First-principles data

crystal	case	functional	remark	0 K bond dissociation energy [eV]
gas-phase dissociation MeCH=NH → CH3CNH + H	parent molecule: ethanimine	CCSD(T)//ωB97X-D3(BJ)	not checked against measurements	4.06
unimolecular decomposition of BF₂Cl(g) to BF₂(g) and Cl(g)	-	B2GP-PLYP-D3(BJ)//ωB97X-D3(BJ)	not checked against measurements	5.13
reaction Mn(CO)(g) → Mn(g) + CO(g)	-	B2GP-PLYP-D3(BJ)//ωB97X-D3(BJ)	not checked against measurements	0.01
gas-phase dissociation Rh(OMe)2 → Rh(OMe) + OCH3	-	r2SCAN-D4//ωB97X-D3(BJ)	not checked against measurements	3.25
the gas-phase dissociation Ru(CO)4(PF3) → Ru(CO)4 + PF3	-	ωB97M-V//ωB97X-D3(BJ)	not checked against measurements	1.47
gas-phase dissociation W(OMe) → W + OCH3	-	CCSD(T)//ωB97X-D3(BJ)	not checked against measurements; includes a large, rough spin-orbit shift; a ground state's spin is unsure	4.05
gas-phase dissociation MoO2(Me-amd)2 → MoO2(Me-amd) + Me-amd	Me-amd: N,N'-dimethylacetamidinato	B2GP-PLYP-D3(BJ)//ωB97X-D3(BJ)	not checked against measurements	3.25
gas-phase dissociation nPrCHO → CH3CH2CHCHO + H	parent molecule: butanal	ωB97M-V//ωB97X-D3(BJ)	not checked against measurements	3.79